Formula & Case & Method & Result \\
\hline
gas-phase adduct of IrH(PF3)3 with CH3CH2I preceding oxidative addition to form IrH(C2H5)I(PF3)3 & multiplicity: singlet & ωB97X-D3(BJ) & scissile C–I bond distance 2.13 Å; Mayer bond order of the C–I bond broken in the reaction 0.99; r(Ir–C) for the bond made in the reaction 3.76 Å; Ir–C Mayer BO (bond made in the reaction) 0.00; r(Ir–I) for the bond made in the reaction 2.68 Å; Ir–I Mayer BO (bond made in the reaction) 0.46 \\
transition structure for Mo(C2H5)(C6H6)I(CO)2 formation from Mo(C6H6)(CO)2 and CH3CH2I by gas-phase oxidative addition & reaction path with spin multiplicity 1 & ωB97X-D3(BJ) & C-I distance (breaking bond) 2.51 Å; Mayer bond order of the breaking C–I bond 0.59; bond-forming Mo···C distance 2.82 Å; forming-bond Mo-C Mayer BO 0.30; bond-forming Mo···I distance 2.80 Å; forming-bond Mo-I Mayer BO 0.62 \\